Calculated properties

Formula & Space group & Case & Method & Remark & Result \\
\hline
Sn-substituted 3C-SiC (F-43m) at a doping level of 1.8×10²¹ atoms/cm³ (3.7% of C lattice positions) & - & periodic array of neutral dopants, at the undoped r2SCAN lattice, no spin-orbit coupling & TASK on r2SCAN geometries & not checked against measurements; the valence band edge is ill-defined & change in energy with doping of the lowest level arising from valence band edge splitting -0.288 eV; share of the valence-band-edge spectral weight in the lowest split level 74 %; shift caused by doping in the second lowest of the levels split from the top of the valence band 1.584 eV; spectral weight (SW) of the second lowest of the levels split from the top of the valence band 19 % \\
H$_2$ on H-precovered Mo(321) (13.5 H/nm²) & - & 1.11 nm² cell & r2SCAN+rVV10//rev-vdW-DF2 & the same calculation in rev-vdW-DF2 missed its lab check on clean surfaces & adsorption energy E$_{ads}$ (negative = bound) -0.31 eV \\
α-quartz O$_2$Si & P3$_2$21 & potassium–carbon defect pair (K$_{i}$–C$_{O}$), charge +1, C1 symmetry, atom: the defect's C, with 2 Si and 1 K as neighbours & r2SCAN & - & highest single-atom vibrational wavenumber with all other atoms frozen 945 cm⁻¹; Einstein wavenumber along the intermediate principal axis (all other atoms fixed) 441 cm⁻¹; lowest vibrational wavenumber from the single-atom partial Hessian (all other atoms frozen) 384 cm⁻¹ \\
amorphous In-Ga-Zn oxide (In:Ga:Zn = 1:3:2) & - & O atom (of a hydroxyl; neighbours Ga at 1.99 Å (which has 5 O), Ga at 2.00 Å (4 O), In at 2.44 Å (6 O); H at 0.970 Å; 0.97 Å from the defect) at interstitial H (charge +1; as a hydroxyl; nearest metals Ga at 2.5 Å, Ga at 2.6 Å, In at 2.9 Å, In at 3.3 Å and Zn at 3.5 Å), 1 eV broadening, energy scale calibrated to ZnO's measured peak & r2SCAN with half a core hole & not checked against measurements; a learned potential made the glass & O K-edge absorption cross section at the 1st of 2 peaks 1.42 Mb; σ$_{peak}$ (O K-edge, 2nd of 2 peaks) 0.52 Mb \\
gaseous MoF4 & - & name: molybdenum tetrafluoride & ωB97X-D3(BJ) & - & distance from central Mo to ligand F 1.851 Å; smallest fluorine–molybdenum–fluorine angle 109 deg; largest fluorine–molybdenum–fluorine bond angle 110 deg \\
the aqueous cleavage of the Si-O bond of Si((CH2)3NH2)(OH)2-OSiH3 (a cluster model of a low-k film or a silane's monolayer) by HF & - & 3 further explicit waters, etchant at 1 mol/L, associative path & PBE0-D3(BJ)/SMD//B3LYP-D4 & this method missed its lab check & Gibbs free energy barrier at 25 °C (largest rise from the reactants or any preceding minimum) 58.0 kJ mol⁻¹; log10 of the reaction rate per bond in 1/s from the Eyring equation at 25 °C with 1 M etchant 2.6 \\
amorphous In-Ga-Zn-O (In:Ga:Zn = 1:1:4) & - & H atom (neighbours Zn at 1.83 Å (which has 4 O), Zn at 2.09 Å (4 O); nearest O at 2.21 and 2.30 Å) with the most spin in its sphere at interstitial H (charge 0; as H on metal; nearest metals Zn at 1.8 Å, Zn at 2.1 Å, Ga at 2.4 Å, Zn at 2.4 Å and Zn at 2.9 Å) & LAK on r2SCAN geometries & a learned potential made the glass; this form is never the stable one in HSE06 & s contribution to the local spin moment in the PAW sphere 0.254 electrons \\
amorphous InGaZnO4 of low density (5.24 g/cm³) & - & In atom (neighbours O at 2.10, 2.11, 2.12, 2.18 and 2.37 Å; nearest metal Zn at 3.05 Å; 5.3 Å from the defect) at an O vacancy (charge +1; the missing O was bonded to 3 In and 1 Zn; nearest metals In at 1.6 Å, In at 2.0 Å, In at 2.8 Å, Zn at 2.8 Å and Zn at 3.3 Å) & r2SCAN & a learned potential made the glass; this form is never the stable one in HSE06 & s contribution to the local spin moment in the PAW sphere 0.002 electrons; p-orbital spin population in the atom's PAW sphere 0.003 electrons; d component of the site-projected spin magnetisation (PAW sphere) 0.001 electrons \\
Si0.5Ge0.5(100)-(2×1), with one H on each dimer atom, after replacing 1.6 H per nm² by Cl & - & removal of one surface atom as SiCl(g), 1.23 nm² cell & RPBE//r2SCAN+rVV10 & not checked against measurements; an upper bound; one random arrangement of the alloy & lowest removal energy found among the sites, with any ligands supplied by the surface 4.53 eV \\
Si(111), with one H on each top Si atom, after replacing 2.6 H per nm² by Cl & - & removal of one surface atom as SiCl(g), 1.15 nm² cell & r2SCAN+rVV10 & not checked against measurements; an upper bound & lowest removal energy found among the sites, with any ligands supplied by the surface 6.39 eV \\
Al in place of Hf paired with a vacancy of O at the 180° domain wall on (100) in polar orthorhombic (Pca21) HfO2 & - & with the tetragonal pattern kept and the polar layers in register, charge +1, defect at (0, 0, 0) and (0.25, -0.25, -0.25) of the non-polar parent's cell, 3-fold O site, one defect per 51 Å² of wall & HSE06 on r2SCAN+rVV10 geometries & not checked against measurements; uncorrected for its images' field, which can attract the wall & abs(ΔE) between the two domains 0.568 eV \\
aqueous-phase Ge–O bond scission by F⁻ in the Ge(OH)$_2$F-OSiH$_3$ model cluster for the oxide of SiGe & - & 3 further explicit waters, etchant at 1 mol/L, associative path & ωB97M-V/C-PCM//B3LYP-D4 & this method missed its lab check & relative Gibbs energy of intermediate 3 (adduct, 25 °C, separated reactants = 0) 5.2 kJ mol⁻¹; free energy of the Ge–O bond-breaking transition state TS4 relative to the isolated reactants at 25 °C 9.0 kJ mol⁻¹; Gibbs free energy of the product complex relative to the separated reactants at 25 °C -21.0 kJ mol⁻¹ \\
GaN, layered hexagonal, buckling suppressed by constraint, La dopant on 16.7% of cation sites & - & clamped to the wurtzite phase's (0001) plane at -3% biaxial strain, one quasi-random Ga40La8N48 cell & r2SCAN & not checked against measurements & a 3.222 Å; c-axis length 6.324 Å \\
the aqueous conversion of [Ti(C4H4O6)(OH)2(H2O)2] (distorted octahedral, singlet, ligand bound by 1 alcohol O and 1 carboxyl O, protonated at alcohol O and carboxyl O) to [Ti(C4H3O6)(OH)(H2O)2] (octahedral, singlet, ligand bound by 1 alcohol O and 2 carboxyl O, protonated at alcohol O) & - & balanced by liquid water; ligand, in any protonation state: L-tartrate & r2SCAN-D4/SMD//B3LYP-D4 with no outer waters & not checked against measurements & standard-state Gibbs free energy change (25 °C) 3.7 kJ mol⁻¹ \\
fluorinated monoclinic HfO2(-111), with 18.3 F per nm² & - & surface Hf atom (bonded to 4 F and 4 O; 2.3 Å below the adsorbate-free surface's top heavy atom) beside intact adsorbed iPrOH, coverage 0.76 per nm² & HSE06 ΔSCF on r2SCAN+rVV10 geometries & its lab check passed, but had no case like this; the surface is metastable, as it has a lower form; a bond of the surface opens; less sure for a transition metal in a compound & Hf 4f7/2 binding energy shift relative to the substrate peak 1.06 eV \\
H-containing amorphous SiBCN (8 at.% H, simulated as Si$_{28}$B$_{24}$N$_{54}$C$_8$H$_{10}$) & - & reaction B-N + HF → B-F + H-N of one molecule with one B-N bond, at one 1.46 Å bond picked as typical, with the attacked B bonded to 3 N, and the leaving N to 1 B and 2 Si at angles of 81° and 83° to the bond & r2SCAN+rVV10 & barely checked against measurements; the glass is a bond-switching model; this glass's gap and easiest reactions may be those of defects; probably about 0.2 eV too low, to judge by coupled cluster on molecules; the highest of 2 saddles; a higher saddle may lie on the way & energy of the transition state with respect to the separated reactants (free molecule and glass) 0.77 eV \\
gaseous 1-dimethylamino-2-methyl-2-propanol (Hdmamp) & - & C atom (bonded to 3 H and N; one of 2 alike), isolated molecule & HSE06 ΔSCF on r2SCAN+rVV10 geometries & - & E$_B$(C 1s) (E$_{vac}$ = 0, calibrated to one experimental line) 291.39 eV; C 1s core-level shift with respect to C bound to 4 H atoms in gaseous CH$_4$ 0.55 eV \\
AlRu & Pm$\bar{3}$m & Ti impurity, rich limits set by the pure elements or spontaneous vacancies, ignoring other compounds & r2SCAN & this method missed its lab check; this route is in doubt & equilibrium activation energy Q for diffusion via Ru vacancies in the Ru-rich limit, measured from its lowest-energy site 5.70 eV; equilibrium E$_a$ for Al-vacancy-assisted diffusion from the ground-state site, Ru-rich 5.88 eV; equilibrium E$_a$ for Ru-vacancy-assisted diffusion from the ground-state site, Al-rich 2.23 eV; equilibrium activation energy Q for diffusion via Al vacancies in the Al-rich limit, measured from its lowest-energy site 8.10 eV \\
AlPtZr & P$\bar{6}$2m & r2SCAN structure & HSE06 + Boltzmann transport with a constant mean free path & the same calculation in r2SCAN missed its lab check; so anisotropic that a polycrystal's value can lie far from the mean & ordinary low-field Hall coefficient R$_H$ for B ∥ a at 295 K (negative for electrons) 5.99 ×10⁻¹⁰ m³/C; ordinary Hall resistivity per unit field ρ$_H$/B at 295 K for weak B along c (negative for electron-like conduction) 6.29 ×10⁻¹⁰ m³/C; orientationally averaged weak-field ordinary Hall coefficient at 295 K 6.09 ×10⁻¹⁰ m³/C \\
the reaction CH2C(C)O* → CH2* + CCO* on Ru(10-11) & - & - & r2SCAN+rVV10//rev-vdW-DF2 & the same calculation in rev-vdW-DF2 missed its lab check & E$_a$ from the adsorbed reactant 0.80 eV \\
polar o-phase (Pca21) Hf$_{0.5}$Zr$_{0.5}$O$_2$ (111) film with 5 layers of metal ions and vacuum on both sides & - & polar axis c, Hf and Zr in alternate planes, with 1 H2O taken up on each face per 45 Å² cell & LDA on r2SCAN+rVV10 geometries & not checked against measurements; includes the effect of the field from its faces' net charge & surface excess energy per unit area relative to the parent crystal and gaseous H$_2$O at 0 K, averaged over both sides 0.880 J/m²; E$_{rel}$ w.r.t. monoclinic P21/c bulk and H$_2$O(g) at 0 K 292.7 meV per cation \\
Zr(C$_{12}$H$_{22}$N$_2$Si$_2$)$_2$ in solid form & - & molecular crystal, space group C2/c, 2 formula units per primitive cell & rev-vdW-DF2 & - & mass per unit volume 1.266 g/cm3; unique-axis lattice constant 14.067 Å \\
aqueous reaction of HF with Si(NH$_2$)(OH)$_2$–NHSiH$_3$ (a molecular model of silicon nitride) to cleave the Si–N linkage & - & 3 further explicit waters, etchant at 1 mol/L, associative path & r2SCAN-D4/SMD//B3LYP-D4 & this method missed its lab check & free energy of the pre-reaction complex with respect to the isolated reactants at 25 °C -12.1 kJ mol⁻¹; Gibbs free energy of the first transition state (Si-F bond formation) relative to the separated reactants at 25 °C 11.5 kJ mol⁻¹; relative free energy ΔG of the adduct IM1 at 25 °C (separated reactants taken as zero) -47.9 kJ mol⁻¹; free energy of intermediate 2 (an adduct) with respect to the isolated reactants at 25 °C -2.7 kJ mol⁻¹; relative Gibbs energy of intermediate 3 (adduct, 25 °C, separated reactants = 0) -17.3 kJ mol⁻¹; free energy of the Si–N bond-breaking transition state TS4 relative to the isolated reactants at 25 °C -9.8 kJ mol⁻¹ \\
BP & F$\bar{4}$3m & full screw dislocation, Burgers vector 1/2⟨110⟩, line along ⟨110⟩, core structure: shuffle set, in the middle of a six-membered ring, dipole array with cores 16 Å apart & dielectric-dependent r2SCAN hybrid on r2SCAN geometries & not checked against measurements & dislocation line energy (core + elastic) 2.049 eV/Å \\
P21/c monoclinic phase of Hf$_{0.5}$Zr$_{0.5}$O$_2$ with Ga dopants at 12.5% of cation sites and charge-neutralizing O vacancies at 3.12% of sites & - & clamped to the polar phase's (111) plane at 0% biaxial strain, in its own lowest orientation, one quasi-random Hf14Zr14Ga4O62 cell & LDA & not checked against measurements; the monoclinic phase is strongly distorted & mean static relative permittivity at constant strain 22.8; static permittivity normal to the film at fixed strain, with its long axis at about 55° to the film's normal, its twofold axis at about 55° to the film's normal and the normal within its acute angle 21.4; mean electronic dielectric constant 5.01; lowest eigenvalue of the clamped static dielectric tensor 17.0; intermediate principal clamped static permittivity ε^S 21.8; highest principal static relative permittivity at constant strain 29.8 \\
gaseous Cu(CNMe) & - & name: (methyl isocyanide)copper & ωB97M-V without VV10//ωB97X-D3(BJ) & not checked against measurements & static isotropic electronic polarizability α$_{iso}$ 14.0 Å3 \\
HBr(ads) on TiSi$_2$(111) (C54 phase, Si termination) with a precoverage of 18.4 Si/nm² & - & 1.36 nm² cell & rev-vdW-DF2 & the surface itself rearranges; the layer rearranges into a lower form than its reference; an adsorbed state may be short-lived; the layer is metastable & d(Br–H) in the adsorbate 1.51 Å \\
surface reaction Rh(C$_2$H$_5$)(CO)$_2$* + H* ⟶ Rh(CO)$_2$* + C$_2$H$_6$* on the Al/Rh-terminated RhAl(110) slab & - & - & rev-vdW-DF2 & - & Rh-C bond length in the transition state (breaking bond) 2.18 Å; length of the forming C-H bond in the transition state 1.79 Å; absolute value of the transition-state imaginary frequency, frozen slab 576 cm⁻¹; net Bader charge of the adsorbate at the transition state -0.91 e; ZPE correction to the forward barrier 0.02 eV \\
the gas-phase reaction Cu3Cl3 → 3 CuCl & - & - & RPBE//PBE0-D3(BJ) & not checked against measurements & reaction enthalpy for dissociation at 298 K 461.0 kJ mol⁻¹ \\
Si3N4 on the polar faces of Al0.25Ga0.75N & - & N atom (bonded to 3 Si at 1.68 to 1.71 Å; 3.6 Å into the amorphous Si3N4 from the interface at the N face (000-1) of Al0.25Ga0.75N) in a stack & HSE06 ΔSCF & atoms' shifts narrowly missed their lab check; one small model of the interface; includes this model's interface dipole & N 1s CLS vs. mean BE inside Al$_{0.25}$Ga$_{0.75}$N -0.17 eV \\
neutral Ta atom interacting with a neutral Re atom in vacuum & - & lowest electronic state found, classical scattering by the repulsive part of the potential, Ta striking Re at rest, by laboratory energy & scalar-relativistic r2SCAN & not checked against measurements & nuclear stopping cross section at 197 eV 485 eV Å²; nuclear stopping cross section at 592 eV 1010 eV Å²; nuclear stopping cross section at 1972 eV 2080 eV Å²; nuclear stopping cross section at 5915 eV 3730 eV Å² \\
H interstitial near the amorphous HfO$_2$/amorphous InGaZnO$_4$ interface & - & 3.3 Å into the amorphous HfO2 from interface 2, bonded to 1 O at charge +1, bonded to 1 Hf + 1 In at charge -1 & HSE06 & one site in one model; one charge is only metastable; its depth differs with its charge; this method missed its lab check; includes rebonding & mass-weighted distortion ΔQ (+1/-1) 9.9 amu^½ Å \\